crystal & system & method & remark & result \\
\hline
O vacancy capturing one H in amorphous In-Ga-O (In:Ga = 1:2) & mean over 4 sites with 2×In + 1×Ga around each & HSE & a learned potential made the glass; not checked against measurements; the RPA puts such levels lower in energy; some of its traps are shallow in r2SCAN, and may ionise in a larger cell & (-1/+1) charge transition level below the CBM -0.37 eV; energy separation E$_{C}$ − E$_{T}$ for the +1/-1 transition, each charge state having made any downhill hop -0.49 eV \\
fluorine incorporated in place of oxygen in a low-density amorphous InGaZnO$_{4}$ network (mass density 4.75 g/cm³) & O site, original bond lengths 1.80 Å (Ga), 1.91 Å (Zn), 2.10 Å (Zn) & HSE06 (relaxed in HSE06) & a learned potential made the glass; not checked against measurements; one site in one model & (-1/+1) charge transition level below the CBM -0.42 eV \\
F on O's site in amorphous In-Ga-Zn oxide (In:Ga:Zn = 1:3:2) & at an O site originally bonded to Ga at 1.84 Å, Zn at 1.89 Å, In at 2.16 Å & HSE & a learned potential made the glass; not checked against measurements; one site in one model; may include the glass's own relaxation; the ion has left its site, so it's more like an interstitial near a neutral vacancy & (-1/+1) charge transition level below the CBM -0.33 eV \\
N occupying the oxygen site in amorphous 1:1:2 In-Ga-Zn oxide & site: O, original bonds: O–Zn 1.92 Å, O–Zn 1.95 Å, O–In 2.11 Å & HISS & a learned potential made the glass; not checked against measurements, and a related check on crystals missed; a single hole may be bound too weakly; one site in one model & (-1/0) charge transition level below the CBM 0.93 eV; acceptor ionization energy (-1/0) 2.44 eV \\
Cl_O in amorphous Ga-Zn oxide (Ga:Zn = 2:1) & site: O, original bonds: O–Ga 1.84 Å, O–Ga 1.88 Å, O–Zn 1.96 Å & HSE & a learned potential made the glass; not checked against measurements; one site in one model; includes a lasting rearrangement of the glass & (-1/+1) charge transition level below the CBM -0.28 eV \\
hydrogen interstitial (H_i) in a-In-Sn-Zn-O with In:Sn:Zn = 3:1:2 & 145-atom model no. 4 & DD-PBE0 & a learned potential made the glass; not checked against measurements & (+1/-1) transition level below the conduction band minimum (most stable site for each charge state, hydride only for charge -1) -0.84 eV; +1/-1 transition level depth below the conduction band edge, from the global-minimum site of each charge state -0.27 eV \\
F occupying the oxygen site in amorphous 2:1:1 In-Ga-Zn oxide & O site with d(O–Ga) = 1.84 Å, d(O–Zn) = 1.86 Å, d(O–In) = 2.14 Å in the defect-free cell & HISS & a learned potential made the glass; not checked against measurements; one site in one model; includes a lasting rearrangement of the glass; in a larger cell the conduction band may take its electrons & (-1/+1) charge transition level below the CBM -0.85 eV \\
F occupying the oxygen site in amorphous 1:1:4 In-Ga-Zn oxide & O site, original bond lengths 1.84 Å (Ga), 1.99 Å (Zn), 2.18 Å (In), 2.25 Å (Zn) & HISS & a learned potential made the glass; not checked against measurements; one site in one model; in a larger cell the conduction band may take its electrons & (-1/+1) charge transition level below the CBM -0.20 eV \\
N_O in amorphous In-Ga oxide (In:Ga = 3:1) & O site, original bond lengths 1.82 Å (Ga), 2.23 Å (In), 2.24 Å (In) & HSE & a learned potential made the glass; not checked against measurements, and a related check on crystals missed; the RPA puts such levels lower in energy; one site in one model & (-1/+1) charge transition level below the CBM 0.47 eV \\
N on O's site in amorphous In-Zn oxide (In:Zn = 1:5) & at an O site originally bonded to Zn at 1.95 Å, Zn at 1.96 Å, Zn at 1.96 Å, Zn at 2.01 Å & HSE & a learned potential made the glass; not checked against measurements, and a related check on crystals missed; the RPA puts such levels lower in energy; one site in one model & (-1/+1) charge transition level below the CBM 0.61 eV \\
F on O's site in amorphous In-Ga-Zn oxide (In:Ga:Zn = 5:1:3) & at an O site originally bonded to Ga at 1.88 Å, In at 2.16 Å, In at 2.18 Å, In at 2.23 Å & DD-PBE0 & a learned potential made the glass; not checked against measurements; one site in one model; includes a lasting rearrangement of the glass & (-1/+1) charge transition level below the CBM -0.63 eV \\
interstitial O in amorphous In2O3 & at a site where it rests at charge 0 as a peroxide ion, with O bonded to In at 2.12 Å, In at 2.20 Å, and O bonded to In at 2.17 Å, In at 2.21 Å & r²SCAN & a learned potential made the glass; not checked against measurements, and a related check on crystals missed; a single hole may be bound too weakly; one site in one model & (-1/0) charge transition level below the CBM 0.02 eV; (-2/-1) charge transition level below the CBM 0.35 eV; acceptor ionization energy (-1/0) 1.03 eV; (-2/-1) charge transition level above the VBM 0.71 eV \\
N on O's site in amorphous In-Ga-Zn oxide (In:Ga:Zn = 1:2:1) & at an O site originally bonded to Ga at 1.84 Å, Zn at 1.92 Å, In at 2.10 Å & DD-PBE0 & a learned potential made the glass; not checked against measurements, and a related check on crystals missed; a single hole may be bound too weakly; one site in one model; includes a lasting rearrangement of the glass & (-1/0) charge transition level below the CBM 0.97 eV; acceptor ionization energy (-1/0) 2.91 eV \\
N occupying the oxygen site in amorphous 3:1:2 In-Ga-Zn oxide & on the oxygen site formerly bound to zinc at 1.93 and 2.22 Å and to indium at 2.17 and 2.26 Å & HISS & a learned potential made the glass; not checked against measurements, and a related check on crystals missed; a single hole may be bound too weakly; one site in one model & donor ionization energy (0/+1) 0.96 eV; (-1/0) charge transition level below the CBM 0.66 eV; (0/+1) charge transition level above the VBM 1.91 eV; acceptor ionization energy (-1/0) 2.21 eV \\
interstitial H in amorphous In-Zn oxide (In:Zn = 1:2) & 156-atom sample no. 1 & r²SCAN & a learned potential made the glass; not checked against measurements; the RPA puts such levels lower in energy; the trap may ionise in a larger cell & +1/-1 transition level depth below the conduction band edge, from the global-minimum site of each charge state -1.10 eV \\
an O vacancy in amorphous In-Ga-Zn oxide (In:Ga:Zn = 1:3:6) & mean over samples & r²SCAN & a learned potential made the glass; not checked against measurements; the RPA puts such levels lower in energy & +2/0 transition level depth below the conduction band edge, from the global-minimum site of each charge state -0.20 eV \\